First-principles data

1. rock-salt TiN [Fm-3m], He migration by the interstitial mechanism, path: the lowest for long-range travel: DFT-PBEsol (remark: not checked against measurements) migration barrier at a hydrostatic volumetric strain of -1.5% 0.856 eV, migration barrier at a hydrostatic volumetric strain of +1.5% 0.740 eV, activation energy for migration in the most favorable orientation, (001) biaxial strain of -2% 0.636 eV, activation energy for migration in the most favorable orientation, (001) biaxial strain of +2% 0.397 eV, diffusion barrier for the most favourable orientation under uniaxial [100] loading, strain -1% 0.688 eV, diffusion barrier for the most favourable orientation under uniaxial [100] loading, strain +1% 0.679 eV
2. carbon [Fd-3m], H_i diffusion, path: the lowest for long-range travel, charge +1: DFT-r2SCAN (remark: this method missed its lab check) migration barrier at a hydrostatic volumetric strain of -1.5% 0.158 eV, migration barrier at a hydrostatic volumetric strain of +1.5% 0.252 eV, activation energy for migration in the most favorable orientation, (001) biaxial strain of -2% 0.106 eV, activation energy for migration in the most favorable orientation, (001) biaxial strain of +2% 0.329 eV, diffusion barrier for the most favourable orientation under uniaxial [110] loading, strain -1% 0.217 eV, diffusion barrier for the most favourable orientation under uniaxial [110] loading, strain +1% 0.277 eV
3. fcc platinum, C_i diffusion, path: the lowest for long-range travel: DFT-PBEsol (remark: this method missed its lab check) migration barrier at a hydrostatic volumetric strain of -1.5% 1.082 eV, migration barrier at a hydrostatic volumetric strain of +1.5% 1.079 eV, activation energy for migration in the most favorable orientation, (111) biaxial strain of -2% 0.925 eV, activation energy for migration in the most favorable orientation, (111) biaxial strain of +2% 0.799 eV, diffusion barrier for the most favourable orientation under uniaxial [100] loading, strain -1% 1.041 eV, diffusion barrier for the most favourable orientation under uniaxial [100] loading, strain +1% 1.065 eV
4. bcc tungsten, W diffusion via vacancies, path: a nearest-neighbour hop: DFT-PBEsol (remark: this method missed its lab check) migration barrier at a hydrostatic volumetric strain of -1.5% 1.777 eV, migration barrier at a hydrostatic volumetric strain of +1.5% 1.742 eV, activation energy for migration in the most favorable orientation, (110) biaxial strain of -2% 1.646 eV, activation energy for migration in the most favorable orientation, (110) biaxial strain of +2% 1.612 eV, diffusion barrier for the most favourable orientation under uniaxial [100] loading, strain -1% 1.757 eV, diffusion barrier for the most favourable orientation under uniaxial [100] loading, strain +1% 1.747 eV
5. anatase titanium dioxide, Li_i diffusion, path: the lowest for long-range travel, charge +1: DFT-r2SCAN (remark: not checked against measurements) migration barrier at a hydrostatic volumetric strain of -1.5% 0.578 eV, migration barrier at a hydrostatic volumetric strain of +1.5% 0.553 eV, migration barrier Em (ε_biaxial = -2%, (001) plane) 0.500 eV, migration barrier Em (ε_biaxial = +2%, (001) plane) 0.603 eV, diffusion barrier for the most favourable orientation under uniaxial [100] loading, strain -1% 0.507 eV, diffusion barrier for the most favourable orientation under uniaxial [100] loading, strain +1% 0.531 eV
6. fcc iridium [Fm-3m], V_Ir-mediated Si_Ir diffusion, path: the lowest for long-range travel: DFT-PBEsol (remark: this method missed its lab check) migration barrier at a hydrostatic volumetric strain of -1.5% 1.950 eV, migration barrier at a hydrostatic volumetric strain of +1.5% 1.759 eV, activation energy for migration in the most favorable orientation, (111) biaxial strain of -2% 1.841 eV, activation energy for migration in the most favorable orientation, (111) biaxial strain of +2% 1.534 eV, diffusion barrier for the most favourable orientation under uniaxial [100] loading, strain -1% 1.848 eV, diffusion barrier for the most favourable orientation under uniaxial [100] loading, strain +1% 1.751 eV
7. hexagonal La2O3 [P-3m1], Sn migration by the vacancy mechanism, path: the lowest for long-range travel within one plane, on La's site, paired with a vacancy of La, charge -2: DFT-r2SCAN (remark: a rival form or path lies close; depends on the cell's size; not checked against measurements) migration barrier at a hydrostatic volumetric strain of -1.5% 1.644 eV, migration barrier at a hydrostatic volumetric strain of +1.5% 1.319 eV, migration barrier Em (ε_biaxial = -2%, (001) plane) 1.567 eV, diffusion barrier for the most favourable orientation under uniaxial [100] loading, strain -1% 1.423 eV, diffusion barrier for the most favourable orientation under uniaxial [100] loading, strain +1% 1.489 eV
8. 3C-silicon carbide, O_i diffusion, path: the lowest for long-range travel, charge 0: DFT-r2SCAN (remark: depends on the cell's size; not checked against measurements) migration barrier at a hydrostatic volumetric strain of -1.5% 2.854 eV, migration barrier at a hydrostatic volumetric strain of +1.5% 2.828 eV, activation energy for migration in the most favorable orientation, (001) biaxial strain of -2% 2.799 eV, activation energy for migration in the most favorable orientation, (001) biaxial strain of +2% 2.779 eV, diffusion barrier for the most favourable orientation under uniaxial [110] loading, strain -1% 2.848 eV, diffusion barrier for the most favourable orientation under uniaxial [110] loading, strain +1% 2.874 eV
9. beta-gallium(III) oxide, Pd_i diffusion, path: the lowest for long-range travel along one line, charge +2: DFT-r2SCAN (remark: a rival form or path lies close; a doubtful electronic state; not checked against measurements) migration barrier at a hydrostatic volumetric strain of -1.5% 1.141 eV, migration barrier at a hydrostatic volumetric strain of +1.5% 1.043 eV, migration barrier Em (ε_biaxial = -2%, (001) plane) 1.296 eV, migration barrier Em (ε_biaxial = +2%, (001) plane) 0.882 eV, activation energy for migration with uniaxial stress along [100] giving -1% strain 1.150 eV, activation energy for migration with uniaxial stress along [100] giving +1% strain 1.031 eV
10. bixbyite indium(III) oxide, Ar_i diffusion, path: the lowest for long-range travel, charge 0: DFT-r2SCAN (remark: not checked against measurements) migration barrier at a hydrostatic volumetric strain of -1.5% 2.660 eV, migration barrier at a hydrostatic volumetric strain of +1.5% 2.620 eV, activation energy for migration in the most favorable orientation, (001) biaxial strain of -2% 2.438 eV, activation energy for migration in the most favorable orientation, (001) biaxial strain of +2% 2.331 eV, diffusion barrier for the most favourable orientation under uniaxial [110] loading, strain -1% 2.603 eV, diffusion barrier for the most favourable orientation under uniaxial [110] loading, strain +1% 2.648 eV
11. baddeleyite-type hafnia, V_O-mediated C_O diffusion, path: the lowest for long-range travel along one line, charge 0: DFT-r2SCAN (remark: not checked against measurements) migration barrier at a hydrostatic volumetric strain of -1.5% 3.002 eV, migration barrier at a hydrostatic volumetric strain of +1.5% 2.569 eV, migration barrier Em (ε_biaxial = -2%, (001) plane) 2.481 eV, migration barrier Em (ε_biaxial = +2%, (001) plane) 2.796 eV, activation energy for migration with uniaxial stress along [100] giving -1% strain 2.998 eV, activation energy for migration with uniaxial stress along [100] giving +1% strain 2.577 eV
12. hafnon (hafnium silicate), Al_i diffusion, path: the lowest for long-range travel along one line, charge +3: DFT-r2SCAN (remark: not checked against measurements) migration barrier at a hydrostatic volumetric strain of -1.5% 0.582 eV, migration barrier at a hydrostatic volumetric strain of +1.5% 0.473 eV, migration barrier Em (ε_biaxial = -2%, (001) plane) 0.702 eV, migration barrier Em (ε_biaxial = +2%, (001) plane) 0.370 eV, diffusion barrier for the most favourable orientation under uniaxial [100] loading, strain -1% 0.633 eV, diffusion barrier for the most favourable orientation under uniaxial [100] loading, strain +1% 0.555 eV